Crystal; Symmetry; Method; Result
rhombohedral NaBe₁₂S₁₂Cl; R3; r2SCAN; "theoretical density 2.31 g/cc; formation energy with respect to competing phases 107 meV/atom"
monoclinic K₂Cu₂GeS₄; P2/c; r2SCAN; "theoretical density 3.48 g/cc; formation energy with respect to competing phases 8 meV/atom; cohesive energy (E_coh) 3.62 eV atom⁻¹"
hexagonal CsY₂Te₃; P-6m2; PBE; "theoretical density 5.28 g/cc; formation energy with respect to competing phases 14 meV/atom; cohesive energy (E_coh) 4.10 eV atom⁻¹; density of states at the Fermi level 0.50 per eV per atom"
Li4IrRe3O8F16; Pmm2; r²SCAN+rVV10; "theoretical density 5.32 g/cc; formation energy with respect to competing phases 16 meV/atom; cohesive energy (E_coh) 4.56 eV atom⁻¹"
monoclinic AcCBr; C2/m; r²SCAN+D4; "theoretical density 6.46 g/cc; density of states at the Fermi level 0.36 per eV per atom"
hexagonal AcIr₂P; P6₂22; PBE; "theoretical density 13.44 g/cc; formation energy with respect to competing phases -93 meV/atom; cohesive energy (E_coh) 6.36 eV atom⁻¹; density of states at the Fermi level 0.26 per eV per atom"
cubic Co₂BeSi; Fm-3m; PBEsol; "theoretical density 6.89 g/cc; density of states at the Fermi level 0.34 per eV per atom"
delafossite LaCuO2; R-3m; r2SCAN; "theoretical density 5.38 g/cc; formation energy with respect to competing phases 19 meV/atom; cohesive energy (E_coh) 5.87 eV atom⁻¹"